{"compound": "C₁₇H₁₂N₂O", "space_group": "No. 2", "method": "r2SCAN+rVV10 shifted to the HSE06 gap", "calculated onset above band gap [eV]": 0.12}
{"compound": "intermetallic Y₂Ir₂Cu", "space_group": "No. 15", "method": "r2SCAN", "field gradient Vzz (Ir) [×10²¹ V/m²]": -36.0, "field gradient's asymmetry (Ir)": 0.55, "quadrupole coupling size (Ir) [MHz]": 710, "highest NQR line (Ir) [MHz]": 372}
{"compound": "BiAuTe", "space_group": "P3m1", "method": "r2SCAN+rVV10", "field gradient Vzz (Au) [×10²¹ V/m²]": 0.75, "field gradient's asymmetry (Au)": 0.00}
{"compound": "scandium manganese zinc carbide Sc₂MnZnC", "space_group": "No. 123", "method": "r2SCAN", "remark": "With all its spins parallel, the crystal lies 288 meV per spin above this order in r2SCAN, which is far more than in the model. So its spins don't follow the model, and none of these values can be relied on", "fastest magnon speed [km/s]": 79, "slowest magnon speed [km/s]": 65}
{"compound": "LaBiSe", "space_group": "P4/nmm", "method": "r2SCAN+rVV10", "energy above hull [meV/atom]": 0.0}
{"compound": "Zr3Ir2", "space_group": "P-3m1", "method": "r2SCAN", "field gradient Vzz (Ir) [×10²¹ V/m²]": 1.27, "field gradient's asymmetry (Ir)": 0.00, "quadrupole coupling size (Ir) [MHz]": 25.1, "highest NQR line (Ir) [MHz]": 12.6}
{"compound": "Y3RhIr2Ga2Sn", "space_group": "Amm2", "method": "r2SCAN", "field gradient Vzz (Ir) [×10²¹ V/m²]": 32.5, "field gradient's asymmetry (Ir)": 0.19, "quadrupole coupling size (Ir) [MHz]": 641, "highest NQR line (Ir) [MHz]": 322}
{"compound": "interface of InAs₁₋ₓPₓ (x = 0.5625) with GaP₁₋ₓSbₓ (x = 0.6875) on InP(001)", "method": "HSE06 + spin-orbit coupling", "electron barrier from the first layer into the second [eV]": 0.631, "calculated second layer's gap [eV]": 0.926}
{"compound": "cubic PbF₂(110) on orthorhombic CaB₂O₄(001)", "method": "r2SCAN+rVV10 with HSE06 band edges", "conduction offset (film less substrate) [eV]": -2.06}
{"compound": "tetragonal VLaO₄", "system": "interstitial vanadium", "method": "DD-RSH-CAM", "transition level above valence band (+5/+4) [eV]": 0.06, "transition level below conduction band (+5/+4) [eV]": 6.19}
{"compound": "TbBS3", "space_group": "Pna21", "method": "r2SCAN", "rms displacement at 298 K (Tb, a) [Å]": 0.091, "rms displacement at 298 K (Tb, b) [Å]": 0.106, "rms displacement at 298 K (Tb, c) [Å]": 0.086, "rms displacement at 298 K (B, a) [Å]": 0.097, "rms displacement at 298 K (B, b) [Å]": 0.096, "rms displacement at 298 K (B, c) [Å]": 0.093}
{"compound": "Ba₇ZrB₆O₁₈", "space_group": "No. 148", "system": "interstitial O", "method": "r2SCAN with HSE06 band edges", "remark": "further charges may be stable", "transition level above valence band (0/-2) [eV]": 2.68, "transition level below conduction band (0/-2) [eV]": 3.06}
{"compound": "IrPtZn2", "space_group": "P4/mmm", "method": "r2SCAN", "field gradient Vzz (Ir) [×10²¹ V/m²]": -1.98, "field gradient's asymmetry (Ir)": 0.00, "quadrupole coupling size (Ir) [MHz]": 39.0, "highest NQR line (Ir) [MHz]": 19.5, "field gradient Vzz (Pt) [×10²¹ V/m²]": 7.42, "field gradient's asymmetry (Pt)": 0.00}
{"compound": "magnesium tin nitride MgSnN₂", "space_group": "No. 122", "system": "antisite Sn on the Mg sublattice, host decomposition products as atomic reservoirs", "method": "r2SCAN with HSE06 band edges", "remark": "further charges may be stable", "formation energy with Fermi level in mid gap [eV]": -0.49}
{"compound": "intermetallic Ba₂Pd₄AuGa₃", "space_group": "No. 115", "system": "197Au Mössbauer spectroscopy", "method": "r2SCAN", "quadrupole splitting (Au) [mm/s]": 0.84, "field gradient Vzz (Au) [×10²¹ V/m²]": 7.95, "field gradient's asymmetry (Au)": 0.00}
{"compound": "beta-VAgO₃", "space_group": "No. 8", "system": "substitutional W on the vanadium site, Wyckoff 2a, (x, y, z) = (0.42, 0, 0.64), μ_i fixed by the compound's decomposition products", "method": "r2SCAN with HSE06 band edges", "remark": "further charges may be stable", "formation energy with Fermi level in mid gap [eV]": 0.22}
{"compound": "intermetallic VFe₉Al₂", "space_group": "No. 123", "method": "r2SCAN + spin-orbit coupling", "magnetic anisotropy constant [MJ/m³]": -0.44, "magnetic anisotropy energy [meV per magnetic atom]": -0.040}
{"compound": "As2TeSe2", "space_group": "C2/m", "method": "r2SCAN + spin-orbit coupling", "remark": "The undoped crystal's own electrons and holes change the coefficient by 10 μV/K or more up to 10¹⁸ per cm³ at 600 K and up to 10¹⁹ at 900 K, and the second set's often at heavier doping and lower temperature too. Those values, of which some even have their sign reversed, hang on the gap, and on giving electrons and holes the same relaxation time. r2SCAN usually makes a gap too narrow. HSE06 gives these bands a gap of 0.91 eV", "undoped conductivity over relaxation time (third, 300 K) [×10¹⁸ per Ω m s]": 1.4e-06}
{"compound": "intermetallic YTi₃Fe₈", "space_group": "No. 160", "method": "r2SCAN + spin-orbit coupling", "magnetic anisotropy constant [MJ/m³]": -0.0019, "magnetic anisotropy energy [meV per magnetic atom]": -0.0002}
{"compound": "SrY3Fe", "space_group": "Pm-3m", "method": "r2SCAN", "mean spins by Hirshfeld partitioning (Fe) [μB]": 1.42}
{"compound": "P63/mmc CuS(0001) on R-3 MgPSe3(0001)", "method": "r2SCAN+rVV10", "remark": "this method failed a lab check: work of separation", "work of separation [J/m²]": 0.40}
{"compound": "intermetallic Cr₂MnAl", "space_group": "No. 216", "method": "r2SCAN", "volume [Å³ per atom]": 14}
{"compound": "monoclinic AlNbO4", "space_group": "C2/m", "system": "interstitial Nb, in the growth that favours it most", "method": "r2SCAN with HSE06 band edges", "formation energy with Fermi level at valence band top (charge -1) [eV]": 8.48}
{"compound": "Na2HPO3", "space_group": "P21/c", "system": "at 300 K", "method": "r2SCAN", "four phonon percent of heat carrying phonons scattering": 16, "tunnelling percent of conductivity": 21}
{"compound": "hexagonal Pd₂Si(112̄1) grown on orthorhombic Si₂N₂O(100)", "method": "r2SCAN+rVV10", "interface dipole [eV]": -0.29}
{"compound": "hexagonal TiBaO₃", "system": "substitutional Cl on the O site, 6h position, fractional coordinates 0.52, 0.04, 0.25, optimal growth conditions for forming this defect", "method": "r2SCAN with HSE06 band edges", "remark": "further charges may be stable; The perfect crystal gains by a distortion that a defect or a carrier set off in another calculation, so it is probably unstable at 0 K, and these numbers are for the undistorted form", "formation energy with Fermi level at valence band top (charge +1) [eV]": -1.68}
{"compound": "tetragonal LaOF", "system": "F vacancy, at the defect's most favorable μ limit", "method": "r2SCAN with HSE06 band edges", "remark": "further charges may be stable", "formation energy with Fermi level in mid gap [eV]": -0.67}
{"compound": "ilmenite-type ZnGeO₃", "system": "substitutional Cl on the O site, at the defect's most favorable μ limit", "method": "r2SCAN with HSE06 band edges", "formation energy with Fermi level at valence band top (charge +1) [eV]": -0.75}
{"compound": "Pnma SrRuO3(010) on P63mc MoN(10-10)", "method": "r2SCAN+rVV10", "remark": "the work of separation and contact potential missed their lab checks", "contact potential [eV]": 0.14}
{"compound": "amorphous Al₄₂.₈₆N₁₄.₂₉O₄₂.₈₆", "system": "Ag in an interstitial position", "method": "HSE06", "remark": "this method missed its lab check in oxides; a learned potential made the glass", "standard deviation over sites of the vertical level above valence band (charge 0 to +1) [eV]": 0.44, "standard deviation over sites of the vertical level above valence band (charge 0 to -1) [eV]": 0.32, "standard deviation over sites of the vertical level above valence band (charge -1 to 0) [eV]": 0.36}
{"compound": "ytterbium iron germanide YbFe₄Ge₂", "space_group": "No. 136", "method": "r2SCAN", "lowest plasmon [eV]": 16.87}
{"compound": "Cs2LiHgBr5", "space_group": "Cmc21", "method": "r2SCAN+rVV10", "quadrupole coupling size (Hg) [MHz]": 213, "highest NQR line (Hg) [MHz]": 110}